Calculated properties

At the level of a mean-field microkinetic model on optB88-vdW//rev-vdW-DF2 (worse than guessing on published processes), thermal ALD of NiSi on Ni/Si-terminated NiSi(111) with the dosing sequence Ni(C2H5C5H4)2 → SiH4 (doses: 10 Pa for 2 s then 100 Pa for 10 s, with 5 s purges) (remark: this model missed its lab check; growth from the precursor alone may be false; the model has no sink for the precursor's carbon, so any that stays limits growth; self-limited growth, with solid SiC favoured) shows a net Ni growth per cycle at 200 °C of 7.2 atoms/nm² and a net Si growth per cycle at 200 °C of 9.3 atoms/nm².